Calculated properties

tetragonal Pd$_4$CaP$_2$ (space group P4$_2$/mnm), (001)-oriented surface, 7.4 Å film
functional: rev-vdW-DF2
workfunction: 4.45 eV

MgLa2Co2 (space group Immm), (010) surface, 5.7 Å film
functional: r²SCAN
workfunction: 3.42 eV

orthorhombic cadmium(II) telluride (space group Pbca)
functional: r²SCAN+rVV10
formation enthalpy: -0.46 eV atom⁻¹
experimental value: CdTe (zincblende, F-43m): formation enthalpy -100.8 kJ/mol, or -0.5224 eV/atom (300 K)

monoclinic Ge$_8$S$_3$Se$_4$Te (space group Cm)
functional: PBEsol
calculated energy gap between occupied and unoccupied states: 0.139 eV

tetragonal Ga$_3$CuEu (space group I4mm)
functional: HSE06
remark: not the ground state; doubtful: it includes the strain energy of another functional's geometry
formation enthalpy: -0.42 eV atom⁻¹

monoclinic Mo$_4$W$_4$Nb$_3$ (space group C2/m), (110)-oriented surface, 8.9 Å film
functional: r²SCAN
near-Fermi-level density of states (DOS, window half-width ≈ 0.2 eV): 0.703 states/eV per atom

Co5RuMoTa (space group #38)
functional: MACE-MPA-0 (machine-learned potential)
B$_0$: 234 GPa

In2Ga2AlAs5 (space group I-4m2), Zn substituting for In, 1 in 6
functional: HSE06
calculated width of the largest electronic gap close to E$_F$: 1.052 eV
calculated energy gap between occupied and unoccupied states: 0.000 eV

orthorhombic Zn$_2$Hg$_2$CdSe$_5$ (space group Imm2), (100)-oriented surface, 8.3 Å film
functional: HSE06
calculated E$_g$^dir: 1.661 eV

monoclinic ZrHfS$_2$Te$_2$ (space group C2/m), isolated sheet, 3 layers
functional: rVV10
workfunction: 5.14 eV

MgAl2O4 spinel (space group Fd-3m), Mo substituting for Mg, 1 in 8
functional: r²SCAN
remark: doubtful
total spin moment per cell: 4 μ_B
maximum site-projected spin moment: 2.350 μ_B

Pd3In2As (space group Cmc21), (100) surface, 11.6 Å film
functional: HISS
remark: doubtful: it includes the strain energy of another functional's geometry
surface energy: 1.13 J/m^2

tetragonal Al$_5$Ag$_3$ (space group P4/mmm), (110)-oriented surface, 4.0 Å film
functional: PBEsol
remark: doubtful
workfunction: 4.44 eV

AuCu2GaTe4 (space group I-42m), Si substituting for Ga (SiGa), 1 of 4 replaced
functional: r²SCAN
near-Fermi-level density of states (DOS, window half-width ≈ 0.4 eV): 0.505 states/eV per atom

orthorhombic ZnBaCl$_4$ (space group Pbcn), (001)-oriented surface, 6.8 Å film
functional: PET-OMat-S+D3(BJ) (machine-learned potential)
surface energy: 0.25 J/m^2

monoclinic MoSnSe$_4$ (space group Cm), v$_{\mathrm{Mo}}^{×}$ defect, 36-atom cell
functional: LDA
near-Fermi-level density of states (DOS, window half-width ≈ 0.4 eV): 0.400 states/eV per atom